First-principles data

crystal & space group & functional & result \\
\hline
LiFeMoO4Cl & P21/m & HSE & computed smallest direct gap 2.94 eV; theoretical density 3.47 g/cm^3; decomposition energy (negative if stable) -15 meV atom⁻¹ \\
Cs3 Cu5 F24 Mg3 & Cm & r2SCAN+U & computed smallest direct gap 1.64 eV \\
Ag1 As1 Au2 S4 & I$\bar{4}$2m & HSE & computed smallest direct gap 0.30 eV \\
Hf2 Pt1 S5 & C2/m & r2SCAN+rVV10 & computed smallest direct gap 0.86 eV \\
Au1 Hf1 O5 Ti1 & P2$_{1}$/c & r2SCAN+U & computed smallest direct gap 1.54 eV \\
Cl6 Pt1 W1 & P$\bar{1}$ & HSE06+D3 & computed smallest direct gap 1.21 eV; theoretical density 5.50 g/cm^3 \\
MgB12H9 & P-3m1 & HSE & computed smallest direct gap 5.26 eV \\
Be1 Mg1 O3 Zn1 & Cmc2$_{1}$ & r²SCAN & computed smallest direct gap 3.38 eV \\
Cs1 Cu3 Se4 Ti1 & P2$_{1}$/m & HSEsol & computed smallest direct gap 2.51 eV; computed SOC-corrected band gap 2.25 eV; theoretical density 5.23 g/cm^3; decomposition energy (negative if stable) -11 meV atom⁻¹ \\
WMo2N6 & P3m1 & HSE & computed smallest direct gap 1.48 eV \\
olivine-type Mg$_{2}$GeS$_{4}$ & - & r2SCANh & computed smallest direct gap 3.60 eV; computed SOC-corrected band gap 3.48 eV; theoretical density 2.89 g/cm^3; decomposition energy (negative if stable) -38 meV atom⁻¹ \\
Co1 Mg2 O4 & P4$_{1}$22 & HSE & computed smallest direct gap 3.19 eV; theoretical density 4.09 g/cm^3; decomposition energy (negative if stable) 94 meV atom⁻¹ \\